HfCa₂O₄ [Pbam, orthorhombic], oxygen-site chlorine, 4g position, fractional coordinates 0.23, 0.04, 0, growth environment where the defect forms most readily / r²SCAN with HSE06 band edges (remark: further charges may be stable) / formation energy with Fermi level in mid gap 0.14 eV
Mg₂SeO₃F₂ [Pnma, orthorhombic], oxygen antisite on the fluorine site / r²SCAN with HSE06 band edges / emission width at 300 K (electron capture at charge 0) 0.71 eV
Pt3In0.5Mn0.5 [Pm-3m], random alloy / r2SCAN / energy of formation -0.46 eV/atom
theta-aluminum(III) oxide, aluminum-site silicon next to oxygen-site nitrogen / HSE06 (remark: shallow levels aren't counted) / highest stable charge 2 e / lowest stable charge 0 e
rhombohedral β-cuprous thiocyanate, copper interstitial / r²SCAN with HSE06 band edges / zero phonon line (electron capture at charge +1) 1.75 eV / relaxation energy (electron capture at charge +1) 0.59 eV / emission peak if radiative (electron capture at charge +1) 1.16 eV / emission width at 300 K (electron capture at charge +1) 0.45 eV
cerium tritelluride [Cmcm, orthorhombic] / r²SCAN+rVV10 / shortest contact between layers 4.31 Å
4H-carborundum, fluorine interstitial next to a carbon interstitial / HSE06 (remark: the host may rearrange around C_i–F_i(0)) / transition level above valence band (0/-1) 2.52 eV / transition level below conduction band (0/-1) 0.62 eV
Ca2IrGa [R3m] / r²SCAN+rVV10 / theoretical band gap with spin-orbit coupling 0.00 eV
MgCa₂As₂ [Cmc2₁, orthorhombic], magnesium-site aluminum, Δμ at the growth limit of lowest defect ΔH_f / r²SCAN+rVV10 with HSE06 band edges / formation energy with Fermi level at valence band top (charge +1) -0.82 eV / formation energy with Fermi level at valence band top (charge 0) 1.06 eV / formation energy with Fermi level at valence band top (charge -1) 3.29 eV
δ′-Al₃Li, (110) slab, top layer 2 Al, then LiAl / r2SCAN / work function 4.12 eV
Zn₄Cu₂Sr₉O₁₄ [C2/m, monoclinic], oxygen-site vacancy, 4i Wyckoff site with reduced coordinates (0.08, 0, 0.59) / DD-RSH-CAM / transition level above valence band (+2/+1) 2.55 eV / transition level below conduction band (+2/+1) 2.24 eV / transition level above valence band (+1/0) 2.97 eV / transition level below conduction band (+1/0) 1.82 eV / transition level above valence band (0/-1) 4.37 eV / transition level below conduction band (0/-1) 0.42 eV
ordered In₀.₇₅Ga₀.₂₅N [Cm, monoclinic], indium-site dysprosium, 2a site at x = 0.24, y = 0, z = 0.91, in equilibrium with the competing phases the host would decompose into / r²SCAN with HSE06 band edges / formation energy with Fermi level at valence band top (charge 0) 0.67 eV
Sr₂TeF₂ [I4/mmm, tetragonal], tellurium-site iodine, Δμ at the growth limit of lowest defect ΔH_f / r²SCAN with HSE06 band edges / formation energy with Fermi level in mid gap -0.58 eV
ordered Ga₀.₂₅Al₀.₇₅N [Cm, monoclinic], vacancy-mediated nitrogen self-diffusion, ion charge: -3, path: the easiest / r²SCAN on a learned potential's paths / migration barrier 2.98 eV
MgCuAs [P4/nmm], Ni on Mg's site, in the growth that favours it most / r²SCAN with HSE06 band edges / formation energy with Fermi level in mid gap 1.37 eV
PtRh₄Sr₂B₄ [Fmmm, orthorhombic], (010) slab, top layer half a plane of Sr₂Pt, then 2 B / r2SCAN / surface energy 1.32 J/m2
Zr₈Si [I4/mmm, tetragonal], (101) slab, top layer half a plane of Zr, then 3 Zr and, on the other side, top layer half a plane of Zr, then Zr₂Si / r2SCAN / mean surface energy 1.80 J/m² / mean tensile surface stress averaged over directions 1.7 N/m
orthorhombic barium silicide, (100) slab, top layer Ba, then Si, from the bulk band edges / r2SCAN / ionization energy 2.90 eV
baddeleyite-type hafnium(IV) oxide, hafnium-site scandium next to hafnium-site calcium / HSE06 (remark: the host may rearrange around Ca_Hf–Sc_Hf(0); the host may rearrange around Ca_Hf–Sc_Hf(-1)) / transition level above valence band (0/-1) 0.92 eV / transition level below conduction band (0/-1) 4.77 eV
Si2N2O [Cmc21], Zn migration by the interstitial mechanism, orthorhombic, charge +2 / r2SCAN / migration barrier (along [0 0 1]) 0.64 eV
delta′-dititanium nitride [I4₁/amd, tetragonal], (110) slab, top layer half a plane of Ti₂N, then Ti₂N / r2SCAN / work function 3.23 eV
ordered Cd₀.₂₅Zn₀.₇₅O [Pmn2₁, orthorhombic], zinc-site vacancy, 4b site (0.25, 0.34, 0.5) / HSE06 / transition level above valence band (+2/-1) 0.65 eV / transition level below conduction band (+2/-1) 1.33 eV / transition level above valence band (-1/-2) 1.09 eV / transition level below conduction band (-1/-2) 0.90 eV
In₂ZnSe₂S₂ [P1, triclinic], indium-site magnesium, Wyckoff 1a (0.5, 0.49, 0.0), at the chemical potential limit that most favors the defect / r²SCAN+rVV10 with HSE06 band edges (remark: further charges may be stable) / formation energy with Fermi level at valence band top (charge +1) 2.15 eV / formation energy with Fermi level at valence band top (charge 0) 1.47 eV / formation energy with Fermi level at valence band top (charge -1) 1.93 eV
ordered Mg₀.₂₅Zn₀.₇₅O [Pmn2₁, orthorhombic], zinc-site vacancy, Wyckoff 2a (0, 0.83, 0.5), at the chemical potential limit that most favors the defect / r²SCAN with HSE06 band edges / formation energy with Fermi level at valence band top (charge +2) 3.92 eV / formation energy with Fermi level at valence band top (charge -1) 5.49 eV / formation energy with Fermi level at valence band top (charge -2) 7.39 eV